[r2SCAN+rVV10] hydroxylated anatase TiO2(001), with 4.7 terminal OH per nm², surface Ti atom (bonded to 6 O; 1.5 Å below the adsorbate-free surface's top heavy atom) beside intact adsorbed SiCl4, coverage 0.78 per nm² (remark: the real surface's full reconstruction is left out): shortest Ti–O bond length = 1.80 Å, maximum Ti–O bond length = 2.15 Å